Computed values

Pt-Au-Ag compound PtAuAg$_{2}$ in Pmm2, #25, (110)-oriented surface, t$_{film}$ = 6.9 Å | r2SCAN meta-GGA | surface energy σ: 1.07 J/m2
Pt-In compound PtIn$_{2}$ in I4/mcm, #140, (101)-oriented surface, t$_{film}$ = 6.4 Å | r2SCAN meta-GGA | surface energy σ: 0.80 J/m2
Mo4BSi in P4/mcc, (101) surface, 5.5 Å film | DFT (PBEsol) | surface energy σ: 2.87 J/m2
SrPt2ZnGe in I-4m2, (100) surface, 8.7 Å film | PET-OMAD-S (machine-learned potential) | surface energy σ: 0.99 J/m2